Task: estimate the PBEsol+D3(BJ) result for ordered Rb0.5Na0.5HCl2 (space group I422).
Answer: electron effective mass 0.44 m_e